Simulation summary

| compound | case | theory | remark | result |
|---|---|---|---|---|
| reactant adduct in the vapor-phase ligand-exchange step WO(CH₃)Cl₃ + Al(CH₃)₃ → WO(CH₃)₂Cl₂ + Al(CH₃)₂Cl | multiplicity = 1 | ωB97X-V | - | separation of the aluminum and chlorine atoms between which the reaction forms a bond 4.31 Å; MBO(Al–Cl) for the bond formed during the reaction 0.00 |
| (0001)-oriented beta-Si₃N₄ with surface concentrations of 6.0 NH₂/nm2 and 6.0 NH/nm2 | reaction Si-N-H* + TaCl5 → Si-N-TaCl4* + HCl (next cycle's ligand exchange; following N-H* + SiCl4 → N-SiCl3* + HCl and then N-SiCl3* + NH3 → N-SiCl2(NH2)* + HCl and then N-SiCl2(NH2)* + NH3 → N-SiCl(NH2)2* + HCl and then N-SiCl(NH2)2* + NH3 → N-Si(NH2)3* + HCl; the grafted Si is bonded to one NH of the surface), simulation box cross-sectional area: 1.50 nm2 | r2SCAN+rVV10 | - | zero-point vibrational energy (ZPVE) correction to the barrier from the adsorbed state -0.01 eV; ΔZPE (separated reactants → transition state) 0.04 eV; vibrational zero-point contribution to the adsorption energy ΔE_ads in the pre-reaction complex 0.06 eV; ZPE correction to the reaction energy from separated reactants to separated products -0.14 eV |
| metal-insulator-metal stack of monoclinic (010) HfO₂ with (001) TiN electrodes and an additional oxygen dose of 3.7 × 10¹⁴ atoms/cm² | Ti atom (bonded to 2 N at 1.86 Å and 2 O at 1.87 Å; 1.8 Å from the defect's centre; 0.9 Å outside the electrode's outer plane) at a Ti vacancy (in the electrode's outer plane) in a stack | PBEsol ΔSCF on r2SCAN geometries | atoms' shifts narrowly missed their lab check; one small model of the interface; includes a wider rearrangement of the stack; atoms move off their sites | Ti 2p3/2 BE (vs. E_F, calibrated to one measured line) 456.24 eV; Ti 2p BE shift vs. the mean BE inside the defect-free electrode 0.81 eV; initial-state contribution to the Ti 2p core-level shift relative to the mean line position inside the electrode without the defect 0.30 eV; screening term of ΔBE(Ti 2p) vs. avg. BE inside the electrode without the defect 0.51 eV |
| adsorbed CH₃CHCH₂ on Sc–Si-terminated ScSi(010) (lattice constants ordered c < a < b) | - | optB88-vdW//rev-vdW-DF2 | the same calculation in rev-vdW-DF2 missed its lab check on binding energies | harmonic free energy of adsorption at 10 Pa and 200 °C 0.36 eV; harmonic free energy of adsorption at 10 Pa and 300 °C 0.62 eV; harmonic free energy of adsorption at 10 Pa and 400 °C 0.88 eV |
| AsGaIn≡As• near Al₂O₃ on As-terminated In₀.₅Ga₀.₅As(001) | 1.4 Å into the In0.5Ga0.5As from interface 2, the lower As-terminated (001) face of In0.5Ga0.5As against Al2O3, total charge 0, reaction: among the atoms of As-Cl + H2O, a step that breaks As-Cl, Al-O, Al-O and O-H and forms As-O, O-H, O-Al, Al-Cl and Al-O | RPBE | one path at one site in one model; a more direct path may be much lower; an end point may not be fully relaxed; more than one step, with one saddle converged; not checked against measurements | energy of the transition state with respect to a lone neutral passivated site and a free H₂O molecule 1.93 eV |
| amorphous SiOₓ with x = 1.5 (modelled as Si44O66) | reaction Si-O + HCl → Si-Cl + H-O of one molecule with one Si-O bond, at one 1.63 Å bond picked as typical, with the attacked Si bonded to 4 O, and the leaving O to 2 Si at an angle of 156° to the bond, in the product | r2SCAN+rVV10 | the glass is a bond-switching model | distance of the departing oxygen atom from the attacked silicon atom 3.08 Å; distance between the attacked Si and the Cl of the molecule 2.07 Å; Cl(molecule)–H(transferred) distance 2.57 Å; O(leaving)–H(transferred) distance 0.97 Å |
| a-In-Zn-O (cation ratio In:Zn = 1:5) | O atom (neighbours Zn at 1.94 Å (which has 3 O), Zn at 1.98 Å (4 O), Zn at 2.05 Å (4 O), Zn at 2.25 Å (3 O); 2.91 Å from the defect) at an O vacancy (charge 0; the missing O was bonded to 1 In and 3 Zn; nearest metals Zn at 1.5 Å, Zn at 2.0 Å, Zn at 2.4 Å, In at 2.5 Å and Zn at 3.1 Å) | r2SCAN with a full core hole | such values missed their lab check; a learned potential made the glass | O K-edge NEXAFS onset shift referenced to the same atom without the defect -0.70 eV; O K-edge XAS centroid shift vs. the same atom in the defect-free structure -0.29 eV |
| diffusion of titanium atoms along the Σ9 coincidence-site-lattice symmetric tilt boundary (221)[11̄0] in fcc iridium | - | PBEsol | the same calculation in r2SCAN missed its lab check | vacancy-mediated migration barrier of substitutional Ti on Ir sites along [11̄0], as an Ti–vacancy pair 1.64 eV; vacancy-mediated migration barrier of substitutional Ti on Ir sites along [114̄], as an Ti–vacancy pair 2.14 eV; titanium interstitial or interstitialcy migration barrier in the [11̄0] direction 0.87 eV; titanium interstitial or interstitialcy migration barrier in the [114̄] direction 1.97 eV |